Calculated properties

Rb2LiCrH6 in P-3m1, trigonal / mTASK / largest local magnetic moment (spin contribution) 3.292 μ_B
LiO4Cl in P42/nmc, tetragonal / DFT-PBEsol / density 2.047 g/cm³ / average nearest-neighbor distance ⟨d_NN⟩ 1.559 angstrom / cell length c 5.141 angstrom; vs experiment: LiO4Cl (Pnma): density = 2.43 g/cm³ (given as specific gravity)
CuSiS2Se in C2/m, monoclinic, (001) plane strained biaxially by +1.2% / EV93 / calculated band gap 0.00 eV
wolframite-type MnMoO4 in P2/c, monoclinic / DFT-r2SCAN (remark: not the ground state) / total magnetic moment per atom 0.83 Bohr magnetons per atom
Zr3W3C5 in Cm, monoclinic / rev-vdW-DF2 / mean atomic volume 12.5 Å3/atom
WPt2Cd in P4/mmm, tetragonal / DFT (LDA) / ΔH_f -0.35 eV atom⁻¹
Pb5S2Se2Te in C2/m, monoclinic / DFT-r2SCAN (remark: doubtful: it includes the strain energy of another functional's geometry) / ΔH_f -0.62 eV atom⁻¹
TiAlN2 in Pmmn, orthorhombic / DFT-PBEsol / mean atomic volume 10.4 Å3/atom
Mg2HgZnSe3S in Cm, monoclinic / PBEsol+D3 / calculated band gap 1.14 eV
Ba2MnS4 in Fmmm / BEEF-vdW (remark: not the ground state) / calculated band gap 0.00 eV
AlAsSSe3 in P1, +1.6% uniaxial strain along [010] / DFT-PBEsol / mean atomic volume 25.5 Å3/atom
TaNb6Co6 in R-3m, rhombohedral / SevenNet-l3i5 (machine-learned potential) (remark: without LO-TO splitting) / maximum zone-center phonon frequency (no LO-TO splitting) 263 1/cm
Sc3FeSn in Pm-3m, cubic / LAK (remark: doubtful: it includes the strain energy of another functional's geometry) / ΔH_f 0.17 eV atom⁻¹
Be2Si2P3As in C2 / DFT-HSE06 / mean atomic volume 17.1 Å3/atom
Co3Ni4 in R3, rhombohedral, +1.5% [1-100]/[0001] shear strain / DFT-PBEsol / total magnetic moment per atom 1.04 Bohr magnetons per atom
Nb4Pt3Rh in Pmmm, orthorhombic / DFT-HSE06 / mean atomic volume 15.8 Å3/atom
RuPt4NiSi4 in Amm2, orthorhombic, keeping the RuPt4NiGe4 lattice / DFT-PBEsol / density of states within about 0.2 eV of the Fermi energy 0.498 states/eV per atom / G_VRH 54.75 GPa / aggregate Young's modulus Y (VRH) 146.4 GPa / ν_H 0.337 / longitudinal wave speed c_L in a polycrystal 4.402 km/s / v_t (polycrystal) 2.183 km/s
PbAg2SnS4 in I222, orthorhombic / PET-OMAD-S (machine-learned potential) (remark: doubtful: it relaxed to a cell whose proportions differ from the given one's by over 8%) / mean atomic volume 22.8 Å3/atom
NiTiO3 in R32, R32 order with 88% unlike pairs / DFT-HSE06 (remark: not the ground state; doubtful: it includes the strain energy of another functional's geometry) / ΔH_f -2.53 eV atom⁻¹; vs experiment: NiTiO3 (R-3): formation enthalpy = -287.35 kcal/mol (298 K)
PCl2 in P-1, triclinic / rev-vdW-DF2 / mean atomic volume 27.0 Å3/atom
C3H5N3O8 in Cmc21, orthorhombic, (001) plane strained biaxially by -1.5% / r²SCAN+D3(BJ) (remark: doubtful) / harmonic average of the effective mass of holes over crystal directions 4.971 mₑ
Y4AgAuZn2 in Pmm2, orthorhombic / DFT-HSE06 / calculated band gap 0.00 eV
Ti2CoAg in I4/mmm, tetragonal / DFT-r2SCAN (remark: doubtful; without LO-TO splitting) / maximum zone-center phonon frequency (no LO-TO splitting) 255 1/cm
Gd3S2F4 in I4/mmm, tetragonal, +3% [001] uniaxial strain, lateral dimensions fixed / PET-OMat-S (machine-learned potential) / strain energy 6.030 meV per atom / σ_uniaxial (tensile > 0) 3.679 GPa